Calculated properties

Formula & Symmetry & Case & Method & Remark & Result \\
\hline
Er2In2S & R-3m & - & DFT-PBEsol & - & volume 26 Å³ per atom \\
MoSi2-type AlCr₂ & - & +2% strain along the [100] axis, no transverse cell relaxation & HSE12 & without LO-TO splitting & top optical phonon 444 cm⁻¹ \\
Mg₃HgTe₂Se₂ & Cmm2, #35 & - & LAK & - & energy of mixing from HgMg3Se4 and HgMg3Te4 in the P-43m structure 15.64 meV/atom \\
chalcopyrite AlAgTe₂ & - & +1.6% strain along the [110] axis, no transverse cell relaxation & DFT (r2SCAN) & - & mean distance to the nearest neighbour 2.685 Å; shortest distance from Te to its first shell of neighbours 2.643 Å; longest distance from Te to its first shell of neighbours 2.824 Å \\
AlCuTe₂ & I4̄2d, #122 & (100) plane strained biaxially by -3% & DFT-PBEsol & - & energy relative to the unstrained cell 11.64 meV/atom; mean in-plane stress, positive in tension -2.380 GPa \\
AlSc₃O & Pm3̄m, #221 & - & DFT (r2SCAN) & - & Poisson's ratio (Hill average) 0.239; longitudinal speed of sound in a polycrystal 7.559 km/s; transverse speed of sound in a polycrystal 4.424 km/s; elastic Debye temperature 570.1 K \\
Ag2AuTlTiO4 & P-42m & - & hybrid DFT (HSE06) & without LO-TO splitting & top optical phonon 656 cm⁻¹ \\
Sn₂InNi₃ & P6/mmm, #191 & (0001) plane strained biaxially by +3% & vdW-DF-cx & - & density of states within about 0.2 eV of the Fermi level 0.401 states/eV per atom; energy relative to the unstrained cell 21.45 meV/atom; mean in-plane stress, positive in tension 6.027 GPa \\
Sc₄Sb₂AsTe & Cmmm, #65 & - & hybrid DFT (HSE06) & - & elastic Debye temperature 338.9 K \\
Al2TeSeAt2 & P-1 & - & optB86b-vdW & doubtful & hole mass (harmonic mean over directions) 0.553 m_e \\
ScInRb₂S₄ & P3̄m1, #164 & - & vdW-DF-cx & - & calculated smallest direct gap 2.185 eV \\
B2 AlNi & Pm3̄m, #221 & -2% uniaxial deformation along [110] & DFT (r2SCAN) & - & density of states within about 0.2 eV of the Fermi level 0.404 states/eV per atom; mean Fermi velocity 7.122 10⁵ m/s; energy relative to the unstrained cell 4.022 meV/atom; uniaxial stress, positive in tension -5.280 GPa \\
CdRb₂F₂Br₂ & I4/mmm, #139 & in the unit cell of Rb₂CdF₂Cl₂ & DFT (r2SCAN) & - & mean distance to the nearest neighbour 2.590 Å; mean distance from the Br site to its first shell of neighbours 2.663 Å \\
ScSbO₄ & P2/c, #13 & - & DFT-PBEsol & - & lowest optical phonon at the zone centre (negative if imaginary) 156.9 cm⁻¹; mean electronic relative permittivity 4.640; long-wavelength refractive index (mean over directions) 2.154 \\
Mg3Cu2In & P4/mmm & - & DFT-PBEsol & - & density of states within about 0.2 eV of the Fermi level 0.301 states/eV per atom \\
In3Al2P4Sb & R3m & - & GFN1-xTB (tight binding) & - & volume 25 Å³ per atom \\
AlLa₂SrC & P4/mmm, #123 & - & OFR2 & - & density of states within about 0.2 eV of the Fermi level 1.165 states/eV per atom \\
AuCs₃Br₂ & I4/mmm, #139 & - & rev-vdW-DF2 & - & energy of formation -1.4 eV per atom \\
ZnNiLa₂Si₂ & Pmm2, #25 & - & DFT-PBEsol & doubtful: it relaxed to a cell whose proportions differ from the given one's by over 8% & bulk modulus 88 GPa \\
V₁₀TaZr & C2/m, #12 & - & DFT-PBEsol & - & bulk modulus 177 GPa \\
β1-Cu3Al & Fm-3m & - & DFT (LDA) & - & density of states within about 0.2 eV of the Fermi level 0.252 states/eV per atom; mean Fermi velocity 12.16 10⁵ m/s \\
Sc2AsPSe8 & C2 & - & PBE0 & doubtful & calculated smallest direct gap 1.630 eV \\
Ta₆Ge₂P & P6̄2m, #189 & - & DFT-PBEsol & - & bulk modulus 221 GPa \\
CdRh2In & R-3m & on the lattice of MnRh2In & r2SCAN+rVV10 & - & calculated band gap 0.0 eV \\